Calculated properties

According to r²SCAN+rVV10, an antiparallel bilayer of CdI2-type ZnCl2 on H-MoTe2 with its upper layer shifted 7/12 of the cell's long diagonal from AbA AcB stacking (sites lettered from the bottom, anions in capitals, strained to a common lattice, AbA BaC is at 1/3) (remark: not checked against measurements) has an energy difference ΔE with respect to the AbA BaC stacking order of 12.20 meV per unit cell, a vdW gap d_vdW (atomic plane to atomic plane) of 3.509 angstrom and a potential step ΔV (upper minus lower vacuum) of 132.0 mV.